DFT results

rigid-ion Morse (force field) run on cubic Ba2SnTiO6 (Fm-3m, #225) finished: energy relative to the P4/mmm structure = -2.90 meV/atom
LAK run on orthorhombic Zn5S3SeTe (Imm2, #44), (001) plane strained biaxially by -1.5% finished: electron effective mass = 0.18 m_e
DFT (PBEsol) run on delafossite ScCuO2 (R-3m, #166), under an applied pressure of 3 GPa finished: lowest optical phonon at the zone centre (negative if imaginary) = 131.6 cm⁻¹, mean electronic relative permittivity = 6.125, long-wavelength refractive index (mean over directions) = 2.475, birefringence (extraordinary less ordinary index) = -0.169
DFT (PBEsol) run on hexagonal Gd2Au2GaP (P-6m2, #187) finished: volume = 20.5 Å³/atom